DFT results

When KMnMo2O8 [P-1] is calculated with HSE06, the calculated smallest direct gap is 3.26 eV. We ran HSE06 on CsTlMo2O8 [P-3m1] and found that its calculated smallest direct gap is 4.74 eV, its calculated band gap in the presence of spin-orbit coupling is 4.75 eV and its calculated lowest direct bandgap including spin-orbit interaction is 4.75 eV.